First-principles data

Q: What does r²SCAN with spin–orbit coupling give for Na1 O4 Pb1 V1 in P2<sub>1</sub>/m, monoclinic?
A: The valence spin splitting is 0.00 meV, the valence spin splitting coefficient α is 0.00 eV Å, the conduction spin splitting is 0.00 meV and the conduction spin splitting coefficient α is 0.00 eV Å.

Q: What does r²SCAN give for Pd7 Pt4 Ru1 in P-3m1, trigonal?
A: The nearest neighbours (Ru–Pd) is 2.68 Å, the nearest neighbours (Pd–Pd) is 2.75 Å and the nearest neighbours (Pt–Pt) is 2.75 Å.